Simulation summary

- K2Nb2O7Sr (I4/mmm): PBEsol ρ 4.505 g/cm^3, average nearest-neighbor distance 2.139 angstrom, unit cell dimension a 3.977 angstrom, lattice constant c 21.61 angstrom, mean Nb-site bond distance (CN = 6) 1.988 angstrom
- Nb4In3 (I4/mmm): r2SCAN ρ 8.543 g/cm^3, average nearest-neighbor distance 2.865 angstrom, unit cell dimension a 3.545 angstrom, lattice constant c 22.15 angstrom, mean In-site bond distance (CN = 10) 3.053 angstrom